Computed values

Calculations on Ti2Hf2CN3 (P3m1) with SevenNet-l3i5 (machine-learned potential) yield an elastic constant C44 of 89.96 GPa, a Poisson's ratio (Hill average) of 0.288, a longitudinal speed of sound in a polycrystal of 6.455 km/s, a transverse speed of sound in a polycrystal of 3.523 km/s and an elastic Debye temperature of 525.6 K. Calculations on In6NP4As (P3m1) with PBEsol yield an elastic constant C44 of 26.45 GPa, a Poisson's ratio (Hill average) of 0.315, a Vickers hardness (empirical estimate) of 4.384 GPa, a longitudinal speed of sound in a polycrystal of 4.552 km/s, a transverse speed of sound in a polycrystal of 2.368 km/s and an elastic Debye temperature of 273.1 K.